Calculated properties

CoPt2NiSi4 (Pm, No. 6)
functional: MACE-MPA-0 (machine-learned potential)
Hill-averaged shear modulus GH: 79.06 GPa
VRH Young's modulus: 206.3 GPa
Hill-averaged Poisson ratio: 0.305
speed of sound (longitudinal, polycrystalline): 5.446 km/s
shear sound speed (polycrystalline): 2.886 km/s
elastic-constant Debye temperature TD: 402.7 K

Co2Pd2Fe (R3m, No. 160)
functional: PET-OMat-S (machine-learned potential)
Hill-averaged shear modulus GH: 27.34 GPa
VRH Young's modulus: 77.95 GPa
elastic stiffness constant C11: 272.8 GPa
elastic stiffness constant C12: 125.5 GPa
elastic stiffness constant C13: 119.7 GPa
elastic stiffness constant C33: 296.8 GPa

Zn3ScGaO6 (R3m, No. 160)
functional: SevenNet-l3i5+D3(BJ) (machine-learned potential)
Hill-averaged shear modulus GH: 38.41 GPa
VRH Young's modulus: 106.2 GPa
elastic stiffness constant C11: 214.3 GPa
elastic stiffness constant C12: 163.9 GPa
elastic stiffness constant C13: 88.45 GPa
elastic stiffness constant C33: 250.3 GPa

fluorite-type Al2Pt (Fm-3m, No. 225)
functional: PET-OMat-S (machine-learned potential)
Hill-averaged shear modulus GH: 20.40 GPa
VRH Young's modulus: 58.20 GPa
elastic stiffness constant C11: 151.2 GPa
elastic stiffness constant C12: 122.5 GPa
elastic stiffness constant C44: 25.77 GPa
Hill-averaged Poisson ratio: 0.426